| compound | system | theory | remark | initial-state ΔBE(O 1s) vs. the O mean in the defect-free film [eV] | ΔE_B(O 1s, initial state) with respect to the same site in the defect-free cell [eV] |
|---|---|---|---|---|---|
| a-InGaZnO4 cooled at a rate of 270 × 10¹² K/s | O atom (bonded to 1 In and 2 Ga; 3.16 Å from the defect) at interstitial H (charge -1; as a hydroxyl; nearest metals Zn at 2.4 Å, Zn at 2.4 Å, In at 2.5 Å, Ga at 2.6 Å and In at 2.6 Å) | r2SCAN meta-GGA | not checked against measurements; a learned potential made the glass; metals trap two of the electrons, and in HSE06 such forms are almost never as stable as charge +1; without the cell's charged background, about 0.2 eV higher per unit of positive charge; with the core hole its sign may differ | 0.08 | -0.17 |